Computed values

Calculations on ZnHg₃Se₂Te₂ (space group Cmm2) with BEEF-vdW yield an energy of formation of -0.18 eV per atom.
Calculations on Cu₃VO₄ (space group I4̄2m) with SCAN+rVV10 (remark: doubtful: it includes the strain energy of another functional's geometry) yield an energy of formation of -1.40 eV per atom.
Calculations on CsHgAlCl6 (space group P312) with SCAN yield an energy of formation of -1.55 eV per atom.
With AM05, we obtain for RuNiAg₂Al₆ (space group Amm2) (remark: doubtful: it includes the strain energy of another functional's geometry) an energy of formation of -0.26 eV per atom.